- cluster of 4 Mo atoms on a MoTe2 monolayer, most stable isomer lying flat on the surface: r2SCAN+rVV10 (remark: the program warned about an electronic state) shortest Mo-Mo distance within the cluster 2.27 Å, shortest distance to a surface Te atom 2.74 Å, net Bader charge on the cluster 0.63 e, net Hirshfeld spin moment on the cluster 0.2 μB, adhesion energy against the free cluster frozen in this shape (positive if bound) 3.09 eV
- molybdenum cluster (n = 2) on a bare TiN(111) substrate with an titanium-terminated surface, most stable isomer lying flat on the surface: PBEsol (remark: includes a change of the slab's own moment; the program warned about an electronic state; the slab's magnetism may be an artefact) shortest Mo-Mo distance within the cluster 2.13 Å, shortest distance to a surface Ti atom 2.56 Å, net Bader charge on the cluster -1.12 e, net Hirshfeld spin moment on the cluster 0.0 μB, adhesion energy against the free cluster frozen in this shape (positive if bound) 7.59 eV